Simulation summary

Calculations on the (001) Si surface (H-terminated 16.3 Å slab) with DFT-LDA yield a theoretical smallest direct gap of 0.809 eV. When bulk Si (diamond, Fd-3m) is measured, the smallest direct gap is 3.4 eV (approximate). Calculations on the (110) surface of SnGe (F-43m) (8.8 Å film, hydrogen-capped) with DFT-LDA yield a theoretical smallest direct gap of 0.507 eV.